We ran r2SCAN+rVV10 on a film of cubic ZrN (100) on rhombohedral FeBO$_{3}$ (10$\bar{1}$4) (remark: this method failed a lab check: work of separation) and found that its work of separation per unit area is 2.33 J m⁻².
When a film of hexagonal YSi$_{2}$ (10$\bar{1}$1) on orthorhombic Fe$_{3}$Al$_{2}$Si$_{4}$ (001) is calculated with r2SCAN+rVV10, the work of separation per unit area is 3.00 J m⁻², the shortest interfacial contact distance is 2.26 Å and the contact potential is 0.04 eV.